crystal & case & method & remark & result \\
\hline
BH3 adsorbed on α-quartz SiO2(0001) with 9.7 geminal silanols per nm² & coverage 0.70 per nm², intact & ωB97M-V//r2SCAN+rVV10 & the same calculation in r2SCAN+rVV10 missed its lab check & adsorption energy (against half a free B2H6 molecule) 0.15 eV \\
AlMe2Cl adsorbed on bare monoclinic HfO2(001) & coverage 0.95 per nm², intact & ωB97M-V//r2SCAN+rVV10 & not checked against measurements; the surface is metastable, as it has a lower form; a bond of the surface opens & adsorption energy (against half a free [AlMe2Cl]2 molecule) -2.70 eV \\